Crystal; Method; Hirshfeld charge on the Al in the first product [e]; H-H distance (new bond in the second product) [Å]; H-H Mayer bond order (new bond in the second product)
abstraction reaction of Al(CH3CH(CH3)O)(CH3)2 with H in the gas phase, yielding Al(CH3C(CH3)O)(CH3)2 and H2; ωB97X-D3(BJ); 0.62; 0.76; 1.00